Compound	Case	Theory	Remark	Result
extra hydrogen atom in an interstitial position near the boundary between HfO2/SiO2 and the (001) face of Si0.75Ge0.25 strained to match silicon	site in Si0.75Ge0.25, distance to interface 4 = 0.4 Å, lower (001) face next to SiO2, q = +1: bound to 2 Si, q = -1: bound to 1 Si	r2SCAN	one site in one model; a metastable level in HSE06; the same calculation in HSE06 missed its lab check	transition level above valence band of Si0.75Ge0.25 (+1/0) 0.47 eV
O vacancy near the interface of SiO2 on Si-strained Si0.75Ge0.25(110)	layer: amorphous SiO2, distance from interface 2: 5.5 Å, bonded atoms: 2 Si	TASK	one site in one model; one charge is only metastable; the same calculation in HSE06 missed its lab check	transition level above valence band of Si0.75Ge0.25 (+1/0) -2.08 eV
interstitial hydrogen near the interface of a pseudomorphic Si0.75Ge0.25 layer on Si(001)	6.8 Å into Si from interface 1, 2 Si bonds at q = +1, 1 Si bonds at q = -1	TASK	one site in one model; a metastable level in HSE06; the same calculation in HSE06 missed its lab check	transition level above valence band of Si0.75Ge0.25 (+1/0) 0.48 eV; transition level above valence band of Si0.75Ge0.25 (0/-1) 0.32 eV